Task: estimate the r2SCAN-D4/SMD//B3LYP-D4 result for the process SiH(CH₃)₃ + H₂O₂ → Si(OH)(CH₃)₃ + H₂O in the aqueous phase (undissociated molecules at 1 mol/L in pure water, no explicit solvent) (remark: checked against only a few measurements).
Answer: ΔG_rxn at 25 °C -431.8 kJ mol⁻¹

Q: What does DLPNO-CCSD(T)/CBS//B3LYP-D4 plus ωB97M-V/SMD solvation give for the process HF + Si(OH)₂(OSiH₃)(CH₂CH₂CH₂NH₂) → SiF(OH)₂(CH₂CH₂CH₂NH₂) + SiH₃(OH) in the aqueous phase (undissociated molecules at 1 mol/L in pure water, no explicit solvent) (remark: checked against only a few measurements; the continuum hydrates HF too weakly)?
A: The ΔG_rxn at 25 °C is -32.1 kJ mol⁻¹.

Q: What does LC-ωPBE-D3(BJ)/SMD//B3LYP-D4 give for the aqueous reaction NH2OH + Si(SiH3)4 → Si(ONH2)(SiH3)3 + SiH4 (undissociated molecules at 1 mol/L in pure water, no explicit solvent) (remark: checked against only a few measurements)?
A: The ΔG_rxn at 25 °C is -26.8 kJ mol⁻¹.

Q: What does DLPNO-CCSD(T)/CBS//B3LYP-D4 plus ωB97M-V/SMD solvation give for the aqueous reaction HF + Al(OH)2(OAlCl2(H2O))(H2O) → AlFCl2(H2O) + Al(OH)3(H2O) (undissociated molecules at 1 mol/L in pure water, no explicit solvent) (remark: checked against only a few measurements; the continuum hydrates HF too weakly)?
A: The ΔG_rxn at 25 °C is -15.3 kJ mol⁻¹.

Task: estimate the ωB97M-V/C-PCM//B3LYP-D4 result for the reaction H₂O + [SiF₃(BH₃)]⁻ = SiF₃(OH) + [BH₄]⁻ (aqueous, as written) (undissociated molecules at 1 mol/L in pure water, no explicit solvent) (remark: checked against only a few measurements).
Answer: ΔG_rxn at 25 °C -45.7 kJ mol⁻¹

Task: estimate the DLPNO-CCSD(T)/CBS//B3LYP-D4 plus ωB97M-V/SMD solvation result for the reaction of Si(NH₂)₃(OSi(OH)₃) with HF in water to yield Si(OH)(NH₂)₃ and SiF(OH)₃ (undissociated molecules at 1 mol/L in pure water, no explicit solvent) (remark: checked against only a few measurements; the continuum hydrates HF too weakly).
Answer: ΔG_rxn at 25 °C -28.8 kJ mol⁻¹

Task: estimate the PBE0-D3(BJ)/SMD//B3LYP-D4 result for the reaction H₃PO₄ + SiF₃(OAl(OH)₂(H₂O)) → SiF₃(OP(O)(OH)₂) + Al(OH)₃(H₂O) in aqueous solution (undissociated molecules at 1 mol/L in pure water, no explicit solvent) (remark: checked against only a few measurements).
Answer: ΔG_rxn at 25 °C 52.1 kJ mol⁻¹

Q: What does DLPNO-CCSD(T)/CBS//B3LYP-D4 plus ωB97M-V/SMD solvation give for the reaction of H₃PO₄ with Hf(OH)₃(OHfF₂(OH)) in aqueous solution to form P(O)(OH)₂(OHfF₂(OH)) and Hf(OH)₄ (undissociated molecules at 1 mol/L in pure water, no explicit solvent) (remark: checked against only a few measurements)?
A: The ΔG_rxn at 25 °C is -6.4 kJ mol⁻¹.

Q: What does r2SCAN-D4/SMD//B3LYP-D4 give for the aqueous reaction H2O + H16GeSi9 (SMILES [SiH2]1[SiH]2[SiH2][SiH]3[SiH2][SiH]1[SiH2][GeH]([SiH2]2)[SiH2]3) → H18GeOSi9 (SMILES O[SiH2][SiH]1[SiH2][SiH]2[SiH2][GeH2][SiH2][SiH]([SiH2]1)[SiH2]2) (undissociated molecules at 1 mol/L in pure water, no explicit solvent) (remark: checked against only a few measurements)?
A: The ΔG_rxn at 25 °C is -9.9 kJ mol⁻¹.

Task: estimate the r2SCAN-D4/SMD//B3LYP-D4 result for the aqueous reaction H3PO4 + H8O7Si5 (SMILES O[Si]12O[SiH2]O[SiH](O[SiH2]O1)O[SiH2]O2) → H2O + H9O10PSi5 (SMILES O=P(O)(O)O[Si]12O[SiH2]O[SiH](O[SiH2]O1)O[SiH2]O2) (undissociated molecules at 1 mol/L in pure water, no explicit solvent) (remark: checked against only a few measurements).
Answer: ΔG_rxn at 25 °C 17.4 kJ mol⁻¹

Task: estimate the r2SCAN-D4/SMD//B3LYP-D4 result for the reaction between H₂O₂ and Si(OH)₃(Si(SiH₃)₃) forming H₂O and Si(OH)₃(OSi(SiH₃)₃) in aqueous solution (undissociated molecules at 1 mol/L in pure water, no explicit solvent) (remark: checked against only a few measurements).
Answer: ΔG_rxn at 25 °C -496.7 kJ mol⁻¹

Q: What does ωB97M-V/C-PCM//B3LYP-D4 give for the process H₂O₂ + SiF(OH)₂(CH₂SiH₃) → H₂O + SiF(OH)₂(OCH₂SiH₃) in the aqueous phase (undissociated molecules at 1 mol/L in pure water, no explicit solvent) (remark: checked against only a few measurements)?
A: The ΔG_rxn at 25 °C is -300.7 kJ mol⁻¹.